Computed values

At the r2SCAN+rVV10 level, the band of the bend of OH bonded to two Hf (the 4th highest in wavenumber of 5 such; 2 modes per cell) at the reacting site after the step O-H* + (O)2HfCl2* → (O)3HfCl* + HCl (earlier: HfCl4 binds at O-H and loses Cl as HCl, then the grafted group loses Cl as HCl to another O-H; one surface proton had also moved) on OH-terminated monoclinic HfO2(001) (7.6 bridging OH nm⁻²) (1.1 nm² surface cell) (remark: such values missed their lab check in r2SCAN+rVV10; the product may have lower forms) shows an intensity-weighted band center in the harmonic approximation of 829 cm⁻¹ and a vibrational wavenumber in the harmonic approximation with hydrogen exchanged for deuterium of 615 cm⁻¹. At the B2GP-PLYP-D3(BJ)//ωB97X-D3(BJ) level, the gas-phase dissociative electron attachment e⁻ + PMe2(NiPr2) → PMe(NiPr2) + CH3⁻ (remark: not checked against measurements) shows a thermochemical threshold at 0 K of 2.96 eV.